Rb2K2OBr2 in I4/mmm; TDDFT on the F centre (PBE0, in an embedded cluster); band-averaged optical absorption energy of the F centre calculated with TD-DFT: 1.98 eV; lowest F-center absorption energy (TDDFT): 1.86 eV; F-centre absorption band splitting by time-dependent density functional theory: 0.37 eV
CaRb$_2$Cl$_4$ in I4/mmm; TDDFT on the F centre (PBE0, in an embedded cluster); band-averaged optical absorption energy of the F centre calculated with TD-DFT: 2.28 eV; lowest F-center absorption energy (TDDFT): 2.16 eV; F-centre absorption band splitting by time-dependent density functional theory: 0.36 eV